DFT-PBE gives Sn_Al (site 1 of 2) in Al2InAs3 in P3m1, no. 156 (biaxially strained by -1% in the (0001) plane ({111} in cubic notation), substituted fraction 1/8) (remark: doubtful) a net spin moment of the cell of 0.000 μB and a largest spin moment on one atom of 0.000 μB.
DFT-PBE gives Ga_Sn in SnFeCu2S4 in Fmm2, no. 42 (1 out of 4) (remark: doubtful) a net spin moment of the cell of 0.143 μB and a largest spin moment on one atom of 3.264 μB.
RPBE+D3+U predicts that Zn substituting for In (next to 1 In and 3 S) in In2SeS in P-6m2 (6.25% Zn) (remark: doubtful: the moment doesn't fit the electron count, so bands are partly filled on this k-mesh) has a net spin moment of the cell of 0.557 μB and a largest spin moment on one atom of 0.031 μB.
SCAN predicts that a neutral Si vacancy in 2H-SiC in P63mc (36-atom cell) has a net spin moment of the cell of 1.999 μB and a largest spin moment on one atom of 0.365 μB.
DFT-PBEsol predicts that Zn substituting for Al in MgInAlO4 in R3m (1 in 4) has a net spin moment of the cell of 1 μB and a largest spin moment on one atom of 0.191 μB.
optB88-vdW gives Cl_Se (site 1 of 4) in HfSSe in P3m1, no. 156 (dopant: Cl, 8.33%) (remark: doubtful: the moment doesn't fit the electron count, so bands are partly filled on this k-mesh) a net spin moment of the cell of 0.521 μB and a largest spin moment on one atom of 0.112 μB.
DFT (LDA) predicts that Pb_Bi in a sheet of BiSbSeTe2 (1 out of 4) (remark: doubtful: the moment doesn't fit the electron count, so bands are partly filled on this k-mesh) has a net spin moment of the cell of 0.716 μB and a largest spin moment on one atom of 0.053 μB.
DFT-PBEsol gives N substituting for O (site 3 of 3) in CdMg4O5 in I-4m2 (20% N) a net spin moment of the cell of 1 μB and a largest spin moment on one atom of 0.655 μB.